Computed values

[r2SCAN] TiBi₂ [No. 70], (100) surface plane, 7.2 Å film: average nearest-neighbor distance = 2.857 angstrom, film thickness measured between the outermost atomic centers = 6.298 angstrom, shortest interatomic distance = 2.727 angstrom